First-principles data

Calculations on Bi_P at the ISF on the (111) plane in InP (F-43m) (charge state 0) with r2SCAN (VASP) yield a Bader charge of Bi (on the site nearest the fault plane) of -0.5 e, a shortest Bi-In distance (on the site nearest the fault plane) of 2.810 Å, a displacement of Bi off its site (on the site nearest the fault plane) of 0.02 Å, a Bader charge of Bi (far from the fault) of -0.5 e, a shortest Bi-In distance (far from the fault) of 2.807 Å and a displacement of Bi off its site (far from the fault) of 0.00 Å.
Calculations on one Bi atom on free-standing monolayer 1T-TiS2 with one S vacancy in the upper face (where it lands from above) with r2SCAN+rVV10 yield a Bader charge of Bi of 0.57 e, a Hirshfeld moment of Bi of 0.04 μB, a net spin moment of 2.95 μB, a shortest Bi-S distance of 2.69 Å and a shortest Bi-Ti distance of 3.06 Å.
Calculations on one Bi atom replacing one Si atom at the (4,2)-type single Shockley SF on (0001) in SiC (P6_3mc) (6H polytype, Zhdanov notation read towards the Si face, charge state +1) with r2SCAN yield a Bader charge of Bi (on the site nearest the fault plane) of 1.40 e, a distance from Bi to its nearest atom (on the site nearest the fault plane) of 2.138 Å, a Bader charge of Bi (far from the fault) of 1.39 e and a distance from Bi to its nearest atom (far from the fault) of 2.14 Å.
Calculations on an Bi atom inserted into amorphous Pd78Cu6Si16 (starting positions at the largest voids, after relaxation, mean over sites) with r2SCAN (remark: a learned potential made the glass) yield a Bader charge of Bi (at rest) of 0.67 e, a Bader volume of Bi (at rest) of 19.1 Å³, a magnetic moment of Bi (at rest) of 0.0 μB and a distance from Bi to its nearest atom (at rest) of 2.66 Å.
Calculations on (111) cleavage with Bi replacing Si atoms at the fracture plane in Si (Fd-3m) (1 Bi per 4 primitive in-plane unit cells (planar density 1.95 × 10¹⁴ cm⁻²), electrically neutral cell, fracture plane between layers 2.36 Å apart, Bi inside the crystal before fracture) with r2SCAN yield a Bader charge of Bi of -0.26 e, a shortest Bi-Si distance of 2.607 Å and an expansion normal to the sheet of 0.14 Å.
Calculations on substitutional Bi on the As sublattice at an anti-phase boundary on (110) in InAs (F-43m) (with an in-plane translation away from the ideal structure, q = 0) with r2SCAN yield a Bader charge of Bi (on the site nearest the fault plane) of -0.19 e, a distance from Bi to its nearest atom (on the site nearest the fault plane) of 2.706 Å, a Bader charge of Bi (far from the fault) of -0.50 e, a distance from Bi to its nearest atom (far from the fault) of 2.835 Å and a relaxation volume (far from the fault) of 16.7 Å³.
With r2SCAN+rVV10, we obtain for one Bi atom on a perfect, vacancy-free 1H-MoSe2 ML sheet (freestanding) (where the adatom comes to rest) a Bader charge of Bi of 0.12 e, a Hirshfeld moment of Bi of 2.55 μB, a net spin moment of 3 μB and a shortest Bi-Se distance of 3.56 Å.
With r2SCAN, we obtain for Bi on Sb's site at the coherent twin boundary on (111) in GaSb (F-43m) (a rotation twin, charge 0) a Bader charge of Bi (on the site nearest the fault plane) of -0.30 e, a distance from Bi to its nearest atom (on the site nearest the fault plane) of 2.718 Å, a Bader charge of Bi (far from the fault) of -0.30 e, a distance from Bi to its nearest atom (far from the fault) of 2.716 Å and a relaxation volume (far from the fault) of 5.9 Å³.
With r2SCAN, we obtain for Bi on Ta's site in amorphous Ta36Si14N50 (mean over sites) (remark: a learned potential made the glass) a Bader charge of Bi of 0.70 e, a Bader volume of Bi of 19.3 Å³, a magnetic moment of Bi of 0.0 μB and a distance from Bi to its nearest atom of 2.39 Å.
With r2SCAN, we obtain for Bi substituting for Ir at the unstable stacking fault for 1/6[11-2] slip on (111) in Ir (Fm-3m) a Bader charge of Bi (on the site nearest the fault plane) of 0.91 e, a distance from Bi to its nearest atom (on the site nearest the fault plane) of 2.74 Å, a Bader charge of Bi (far from the fault) of 0.94 e, a distance from Bi to its nearest atom (far from the fault) of 2.78 Å and a relaxation volume (far from the fault) of 8.3 Å³.
With r2SCAN, we obtain for bismuth at the zirconium position (Bi_Zr) in monoclinic ZrO2 (P2_1/c) (charge +1, atom: Bi with 7 O at 2.08 to 2.33 Å, part of the defect) a Bader charge of Bi (ground state) of 2.60 e.
With r2SCAN+rVV10, we obtain for single Bi atom on free-standing monolayer 1H-WSe2 with a V_WSe3 vacancy complex (one W and three neighbouring Se, cut from the upper face) (adsorbed from above) a Bader charge of Bi of 0.31 e, a Hirshfeld moment of Bi of 0.04 μB, a net spin moment of 1 μB and a shortest Bi-W distance of 2.82 Å.
With r2SCAN, we obtain for Bi substituting for Ta in amorphous TaN (site average) (remark: a learned potential made the glass) a Bader charge of Bi of 0.50 e, a Bader volume of Bi of 19.9 Å³, a magnetic moment of Bi of 0.0 μB and a distance from Bi to its nearest atom of 2.38 Å.
With r2SCAN+rVV10, we obtain for single Bi atom on freestanding 1H-WS2 monolayer with one S vacancy in the top S layer (adsorbed from above) a Bader charge of Bi of 0.29 e, a Hirshfeld moment of Bi of 0.26 μB, a net spin moment of 1 μB and a shortest Bi-W distance of 2.87 Å.
Calculations on Bi on Hf's site in monoclinic HfO2 (P21/c) (charge -1, atom: Bi with 7 O at 2.17 to 2.49 Å, part of the defect) with r2SCAN yield a Bader charge of Bi (ground state) of 2.03 e.
With r2SCAN, we obtain for an Bi atom inserted into amorphous Si3N4 (defect charge +1, ensemble average over cells) (remark: a learned potential made the glass) a Bader charge of Bi (at the transition state of migration) of 1.06 e, a net spin moment (at the transition state of migration) of 0 μB, a distance from Bi to its nearest atom (at the transition state of migration) of 2.14 Å and a strain energy of the glass (at the transition state of migration) of 7.08 eV.
Calculations on Bi_Ag at the ISF on the (111) plane in Ag (Fm-3m) with r2SCAN (VASP) yield a Bader charge of Bi (on the site nearest the fault plane) of 0.2 e, a shortest Bi-Ag distance (on the site nearest the fault plane) of 2.981 Å, a displacement of Bi off its site (on the site nearest the fault plane) of 0.00 Å, a Bader charge of Bi (far from the fault) of 0.2 e, a shortest Bi-Ag distance (far from the fault) of 2.980 Å and a displacement of Bi off its site (far from the fault) of 0.00 Å.
Calculations on Bi_As at the (111) CTB in BAs (F-43m) (rotational twin, defect charge q = 0) with r2SCAN (VASP) yield a Bader charge of Bi (on the site nearest the fault plane) of 0.3 e, a shortest Bi-B distance (on the site nearest the fault plane) of 2.266 Å, a displacement of Bi off its site (on the site nearest the fault plane) of 0.01 Å, a Bader charge of Bi (far from the fault) of 0.3 e, a shortest Bi-B distance (far from the fault) of 2.263 Å and a displacement of Bi off its site (far from the fault) of 0.00 Å.
With r2SCAN, we obtain for an extra Bi atom in organosilicate glass (SiCOH) with one methyl group to each Si (charge 0, mean over cells) (remark: the glass is a bond-switching model) a Bader charge of Bi (at the transition state of migration) of 0.14 e, a net spin moment (at the transition state of migration) of 1.7 μB, a distance from Bi to its nearest atom (at the transition state of migration) of 2.82 Å and a strain energy of the glass (at the transition state of migration) of 1.23 eV.
With r2SCAN, we obtain for an extra bismuth atom in fluorosilicate glass (SiOF) with F content of 7% (defect charge 0, ensemble average over cells) (remark: the glass is a bond-switching model; charge or spin leaves the guest in some cells) a Bader charge of Bi (at the transition state of migration) of 0.19 e, a net spin moment (at the transition state of migration) of 3 μB, a distance from Bi to its nearest atom (at the transition state of migration) of 2.80 Å and a strain energy of the glass (at the transition state of migration) of 1.07 eV.
With r2SCAN, we obtain for bismuth at the silicon position (Bi_Si) in β-Si3N4 (charge +1, atom: Bi with 4 N at 2.02 to 2.04 Å, part of the defect) a Bader charge of Bi (ground state) of 2.11 e.
With r2SCAN+rVV10, we obtain for one bismuth atom on a suspended hexagonal BN single layer containing a double vacancy (where the adatom comes to rest) a Bader charge of Bi of 0.98 e, a Hirshfeld moment of Bi of 0.23 μB, a net spin moment of 1 μB, a shortest Bi-N distance of 2.21 Å and a shortest Bi-B distance of 2.46 Å.
With r2SCAN+rVV10, we obtain for single Bi atom on freestanding 1T-ZrS2 monolayer with two S vacancies at nearest sites on opposite faces (where the adatom comes to rest) a Bader charge of Bi of -0.87 e and a shortest Bi-Zr distance of 2.92 Å.
Calculations on Bi_N at the (0001) extrinsic stacking fault in GaN (P6_3mc) (charge state 0) with r2SCAN yield a Bader charge of Bi (on the site nearest the fault plane) of -0.72 e, a distance from Bi to its nearest atom (on the site nearest the fault plane) of 2.403 Å, a Bader charge of Bi (far from the fault) of -0.75 e, a distance from Bi to its nearest atom (far from the fault) of 2.411 Å and a relaxation volume (far from the fault) of 26.6 Å³.
Calculations on Bi_N at the ISF on the (111) plane in BN (F-43m) (charge state 0) with r2SCAN yield a Bader charge of Bi (on the site nearest the fault plane) of 0.11 e, a distance from Bi to its nearest atom (on the site nearest the fault plane) of 1.972 Å, a Bader charge of Bi (far from the fault) of 0.10 e, a distance from Bi to its nearest atom (far from the fault) of 1.963 Å and a relaxation volume (far from the fault) of 22.6 Å³.
Calculations on Bi_Cu at the ISF on the (111) plane in Cu (Fm-3m) with r2SCAN yield a Bader charge of Bi (on the site nearest the fault plane) of 0.14 e, a distance from Bi to its nearest atom (on the site nearest the fault plane) of 2.642 Å, a Bader charge of Bi (far from the fault) of 0.14 e, a distance from Bi to its nearest atom (far from the fault) of 2.643 Å and a relaxation volume (far from the fault) of 16.3 Å³.
With r2SCAN, we obtain for an extra Bi atom in amorphous SiO2 (charge 0, mean over cells) (remark: a learned potential made the glass; charge or spin leaves the guest in some cells) a Bader charge of Bi (at the transition state of migration) of 0.23 e, a net spin moment (at the transition state of migration) of 3 μB, a distance from Bi to its nearest atom (at the transition state of migration) of 2.84 Å and a strain energy of the glass (at the transition state of migration) of 1.12 eV.
With r2SCAN, we obtain for Bi on Nb's site at the coherent twin boundary on (112) in Nb (Im-3m) (after sliding sideways from the ideal structure) a Bader charge of Bi (on the site nearest the fault plane) of -0.93 e, a distance from Bi to its nearest atom (on the site nearest the fault plane) of 2.926 Å, a Bader charge of Bi (far from the fault) of -0.93 e, a distance from Bi to its nearest atom (far from the fault) of 2.967 Å and a relaxation volume (far from the fault) of 6.1 Å³.